DFT results

Fe11Ge5 (Pm-3m), neutral Fe-on-Ge antisite (site 2 of 3), 32-atom cell | GGA-PBEsol | density of states within about 0.4 eV of the Fermi level 0.962 states/eV per atom | spin polarisation near the Fermi level 8.74 % | net spin moment of the cell 34.86 μB | largest spin moment on one atom 2.662 μB
intermetallic Rh3Pt5 (I4/mmm, no. 139), nickel atom occupying a platinum lattice site (NiPt) (next to 6 Pt and 6 Rh), 1 of 20 replaced | GGA-PBEsol | density of states within about 0.4 eV of the Fermi level 1.575 states/eV per atom | spin polarisation near the Fermi level -1.47 % | largest spin moment on one atom 0.545 μB
barium lanthanum tin oxide Ba4LaSn3O12 (Im-3m, no. 229), neutral interstitial argon atom (Ar_i), 40-atom supercell | LDA | density of states within about 0.4 eV of the Fermi level 0.547 states/eV per atom
Nb3Ti4C3N4 (I4mm, no. 107), phosphorus atom occupying a nitrogen lattice site (PN) (next to 1 Nb and 5 Ti), 25% P doping | optPBE-vdW (remark: doubtful: the average over energy may be far from the value at the Fermi level itself, and can even change the other way) | density of states within about 0.4 eV of the Fermi level 0.426 states/eV per atom
yttrium copper oxide YCu3O4 (Pm-3n, no. 223), fluorine atom occupying an oxygen lattice site (FO), 1 of 16 replaced | HSE06 | density of states within about 0.4 eV of the Fermi level 0.259 states/eV per atom
scandium niobium carbide ScNbC2 (P63/mmc, no. 194) | optPBE-vdW | density of states within about 0.4 eV of the Fermi level 0.277 states/eV per atom
intermetallic Zr4MoIr3 (I4/mmm, no. 139), ruthenium atom occupying an iridium lattice site (RuIr) (site 2 of 2), 1 of 12 replaced | r²SCAN+rVV10 | density of states within about 0.4 eV of the Fermi level 0.426 states/eV per atom
intermetallic Sc3RuPt2 (P4/mmm, no. 123), neutral platinum vacancy (VPt), 24-atom supercell | GGA-PBEsol | density of states within about 0.4 eV of the Fermi level 0.504 states/eV per atom
Ca3Al4Sn2 (P31m) | LDA | density of states within about 0.4 eV of the Fermi level 0.345 states/eV per atom
ordered PtSe1.6Te0.4 (P-3m1, no. 164), bromine atom occupying a selenium lattice site (BrSe) (site 3 of 4), 1 of 24 replaced | WC | density of states within about 0.4 eV of the Fermi level 0.316 states/eV per atom
intermetallic PtGaAl4 (Fddd, no. 70) | HSE06 (remark: doubtful) | density of states within about 0.4 eV of the Fermi level 0.215 states/eV per atom
ordered HfS1.2Te0.8 (P3m1, no. 156), phosphorus atom occupying a sulfur lattice site (PS) (site 2 of 6), 1 of 18 replaced | r²SCAN+D3(BJ) (remark: doubtful: the average over energy may be far from the value at the Fermi level itself, and can even change the other way) | density of states within about 0.4 eV of the Fermi level 0.214 states/eV per atom
titanium gallium carbide Ti2GaC (R3m, no. 160), aluminum atom occupying a gallium lattice site (AlGa), 25% Al doping | LDA | density of states within about 0.4 eV of the Fermi level 0.440 states/eV per atom
intermetallic RuIr3 (P4/mmm, no. 123), palladium atom occupying an iridium lattice site (PdIr) (next to 8 Ir and 4 Ru), 1 of 24 replaced | GGA-PBEsol | density of states within about 0.4 eV of the Fermi level 0.920 states/eV per atom
intermetallic BaMgAu2Zn2 (C2/m, no. 12), neutral zinc vacancy (VZn), 24-atom supercell | r²SCAN+D3(BJ)-ATM | density of states within about 0.4 eV of the Fermi level 0.415 states/eV per atom
B11 AuTi (P4/nmm, no. 129), magnesium atom occupying a gold lattice site (MgAu), 1 of 16 replaced | HSE06 | density of states within about 0.4 eV of the Fermi level 0.383 states/eV per atom
Pd3Te4 (C2/m), neutral Te vacancy (4-fold site), 28-atom cell | MS-PBEl | density of states within about 0.4 eV of the Fermi level 0.501 states/eV per atom
CaPd4Al6 (P-6m2), neutral Al vacancy (12-fold site), 33-atom cell | r²SCAN | density of states within about 0.4 eV of the Fermi level 0.360 states/eV per atom
intermetallic SrPd2ZnGa (I-4m2, no. 119), neutral interstitial oxygen atom (O_i), 25-atom supercell | OFR2 | density of states within about 0.4 eV of the Fermi level 0.403 states/eV per atom
hafnium iron phosphide HfFeP (Pnma, no. 62), carbon atom occupying a phosphorus lattice site (CP), 1 of 8 replaced | r²SCAN | density of states within about 0.4 eV of the Fermi level 0.621 states/eV per atom
intermetallic Ca2LaIr (Pnma, no. 62) | SCAN+rVV10 | density of states within about 0.4 eV of the Fermi level 0.767 states/eV per atom
TaFePt2 (I4/mmm) | OFR2 | density of states within about 0.4 eV of the Fermi level 0.565 states/eV per atom | spin polarisation near the Fermi level -44.48 % | largest spin moment on one atom 2.505 μB
intermetallic MgCu8In3 (P3m1, no. 156), germanium atom occupying an indium lattice site (GeIn) (next to 12 Cu, 3 In and 1 Mg), 1 of 9 replaced | GGA-PBEsol | density of states within about 0.4 eV of the Fermi level 0.259 states/eV per atom
intermetallic ZrTa3Nb4 (P4/mmm, no. 123), neutral tantalum vacancy (VTa) (site 2 of 3), 32-atom supercell | r²SCAN+D3(BJ)-ATM+SOC | density of states within about 0.4 eV of the Fermi level 1.226 states/eV per atom
LaRhCuZn (R3m) | HSE06 | density of states within about 0.4 eV of the Fermi level 0.398 states/eV per atom
intermetallic Mg2TiSn (P4/mmm, no. 123) | OFR2 | density of states within about 0.4 eV of the Fermi level 0.631 states/eV per atom
ordered ScPt5Sb0.5As0.5 (I4/mmm, no. 139) | MS2 (remark: doubtful: the average over energy may be far from the value at the Fermi level itself, and can even change the other way) | density of states within about 0.4 eV of the Fermi level 0.232 states/eV per atom
Y6NiSb2 (P-62m) | HSE06 | density of states within about 0.4 eV of the Fermi level 0.575 states/eV per atom | spin polarisation near the Fermi level 1.93 % | largest spin moment on one atom 0.433 μB
intermetallic Ag5In2Sn (Pmmm, no. 47) | r²SCAN+SOC | density of states within about 0.4 eV of the Fermi level 0.317 states/eV per atom
intermetallic Sc2HfIr9 (P4/mmm, no. 123), neutral scandium vacancy (VSc), 24-atom supercell | r²SCAN+D3(BJ) | density of states within about 0.4 eV of the Fermi level 0.809 states/eV per atom
intermetallic Hf5Sn4 (P63/mcm, no. 193) | GGA-PBEsol | density of states within about 0.4 eV of the Fermi level 0.522 states/eV per atom
Pt4AgZn5 (P4/mmm), neutral Ag vacancy, 40-atom cell | GGA-PBEsol | density of states within about 0.4 eV of the Fermi level 0.240 states/eV per atom